GGA-PBEsol run on Rb₂AuCl (space group Cmcm), uniaxial [010] strain of +2.4% (remark: without LO-TO splitting) finished: highest optical phonon frequency at Γ = 135 1/cm
mBEEF run on MgAgBi (space group P6₃mc) finished: near-Fermi-level density of states (DOS, window half-width ≈ 0.2 eV) = 0.217 states/eV per atom
r2SCAN meta-GGA run on ordered ZnGa₁.₅Al₀.₅O₄ (space group R-3m), +3% isotropic strain within the (0001) plane finished: unit-cell edge length a = 6.038 Å, unit-cell edge length c = 13.98 Å, ρ = 5.586 g cm⁻³, nearest-neighbor distance averaged over all atoms = 1.962 Å, minimum distance from Zn to its nearest neighbors = 1.957 Å, first-shell Zn bond distance (max.) = 2.020 Å
rVV10 run on InGaS₃ (space group Cmc2₁), uniaxial [100] strain of -1% finished: elastic strain energy = 0.636 meV/atom, tension-positive uniaxial stress = -0.888 GPa